* As<sub>2</sub>SeS<sub>2</sub> in C2/m: G0W0 with spin-orbit coupling computed E<sub>gap</sub> 1.4 eV; vs lab value: As2SeS2 (amorphous): optical gap = 1.79 eV (298 K, glass; edge at 15% transmission, 0.178 cm thick (absorption about 8 cm-1), optical transmission)
* Be<sub>3</sub>Al<sub>4</sub>O<sub>9</sub> in P1: hybrid DFT (HSE06) computed E<sub>gap</sub> 6.8 eV
* Zn3SeS2 in Imm2, start: r²SCAN: GW (G0W0 from r²SCAN) computed E<sub>gap</sub> 3.3 eV
* Zr<sub>3</sub>Ru<sub>2</sub>OsB<sub>3</sub> in Amm2: DFT (r2SCAN) computed E<sub>gap</sub> 0.0 eV